Simulation summary

We ran r²SCAN+rVV10 on the band of the antisymmetric N-H stretch of hydrogen-bonded NH2 bonded to Si (one mode per cell) at the reacting site after the step N-H* + N-Hf(NH2)3* → (N)2Hf(NH2)2* + NH3 (earlier: HfCl4 binds at N-H and loses Cl as HCl, then NH3 replaces the grafted group's Cl with NH2, releasing HCl (three times)) on β-Si3N4(0001) with surface densities of 6.0 nm⁻² for NH2 and 6.0 nm⁻² for NH (1.5 nm² per periodic cell) (remark: the product may have lower forms) and found that its bond length averaged over the stretching bonds is 1.016 Å, its k∥ (Cartesian, interatomic, along the bond) is 39.8 eV/Å² and its hydrogen-bonding distance r(H···N) is 2.35 Å.

When the band of the C-C stretch of CH bonded to two C and Ru (the lower in wavenumber of 2 such; one mode per cell) at the reacting site before the step O-Ru(C5H5)* + HCOOH → O-Ru(O2CH)* + CpH (earlier: RuCp2 binds at O-H and loses Cp as CpH) on hydroxylated (101) face of α-cristobalite SiO2 with 4.9 OH nm⁻² present as single silanols (1.6 nm² per periodic cell) is calculated with r²SCAN+rVV10, the bond length averaged over the stretching bonds is 1.435 Å, the k∥ (Cartesian, interatomic, along the bond) is 27.6 eV/Å² and the assigned motion's contribution to the vibrational band is 77 %.

When the band of the O-H stretch of hydrogen-bonded OH bonded to two Hf (the highest in wavenumber of 3 such; one mode per cell) at the reacting site before the step O-H* + (O)2HfCl2* → (O)3HfCl* + HCl (earlier: HfCl4 binds at O-H and loses Cl as HCl, then the grafted group loses Cl as HCl to another O-H; one surface proton had also moved) on hydroxylated m-HfO2(001) (7.6 μ-OH per nm²) (1.1 nm² per periodic cell) is calculated with r²SCAN+rVV10, the bond length averaged over the stretching bonds is 0.985 Å, the k∥ (Cartesian, interatomic, along the bond) is 38.8 eV/Å² and the hydrogen-bonding distance r(H···O) is 1.88 Å.

When the band of the Zn-O stretch of O bonded to Ga, In and Zn (mixed with the In-O stretch of O bonded to Ga, In and Zn; skeletal bend at Ga bonded to five O; one mode per cell) at the reacting site before the step O-H* + O-ZnEt* → (O)2Zn* + C2H6 (earlier: ZnEt2 binds at O-H and loses Et as C2H6) on amorphous InGaZnO4 slab bearing 6.9 OH per square nanometer of surface (1.2 nm² per periodic cell) is calculated with rev-vdW-DF2 (remark: one small patch, and a learned potential made the glass), the bond length averaged over the stretching bonds is 1.882 Å.